Simulation summary

When the elementary step NH3* → NH2* + H* on EtCp-covered Ir(211) (1.6 EtCp nm⁻²) (1.82 nm² cell) is calculated with harmonic transition-state theory on optB88-vdW//rev-vdW-DF2 (remark: the same calculation in rev-vdW-DF2 missed its lab check on clean surfaces' barriers; any barrier to entering the layer is left out), the log10 of the reaction probability per collision from the gas (300 °C, if the layer doesn't block it) is -0.2.
We ran harmonic transition-state theory on RPBE//rev-vdW-DF2 on the reaction MoH2(EtCp)2* → MoH2(cyclo[C(CH2CH2)CHCHCHCH])(EtCp)* + H* on Mo(110) precovered with 9.1 NH per nm² (1.75 nm² cell) (remark: the layer has a lower arrangement that the search missed; the program warned about an electronic state; the layer rearranges into a higher form than its reference, and a lower one may exist; may be too fast, as any rise to the separated fragments isn't counted) and found that its log10 of the reaction probability per collision from the gas (300 °C, if the layer doesn't block it) is -26.8.
We ran harmonic transition-state theory on RPBE//rev-vdW-DF2 on the reaction Ru(EtCp)(dmpd)* → Ru(CH3C(CH)CHC(CH2)CH3)(EtCp)* + H* on Ru(10-15) precovered with 1.2 dmpd per nm² (1.69 nm² cell, dmpd: 2,4-dimethylpentadienyl) (remark: may be too fast, as any rise to the separated fragments isn't counted) and found that its log10 of the reaction probability per collision from the gas (300 °C, if the layer doesn't block it) is -22.2.
We ran harmonic transition-state theory on rev-vdW-DF2 on Rh(CH2CHCH2)(CO)2* → Rh(CH2CHCH)(CO)2* + H* on Rh(211) precovered with 7.5 CO/nm² (1.07 nm² cell) (remark: this method missed its lab check on clean surfaces' barriers; the barrier may be too high, as the path starts above the reactants' lowest state; the layer rearranges into a higher form than its reference, and a lower one may exist; may be too fast, as any rise to the separated fragments isn't counted) and found that its log10 of the reaction probability per collision from the gas (300 °C, if the layer doesn't block it) is 0.0.